Computed values

Task: estimate the HSE06 result for interstitial Ge in diamond cubic Si (Fd-3m) (net spin 1 μB at charge +1 and 0 μB at charge 0, in a metastable form at charge +1) (remark: one charge is never the lowest (negative U)).
Answer: offset ΔQ of the potential energy curve minima for charge states +1 and 0 4.49 amu^½ Å and largest single-atom relaxation between charge states +1 and 0 0.59 angstrom

Task: estimate the DD-r2SCAN result for a lithium-on-hafnium substitution (Li_Hf) in monoclinic HfO2 (net magnetization 2 μB (q = +1), 1 μB (q = 0)) (remark: the same atoms are lower as another defect).
Answer: offset ΔQ of the potential energy curve minima for charge states +1 and 0 2.89 amu^½ Å and largest single-atom relaxation between charge states +1 and 0 0.42 angstrom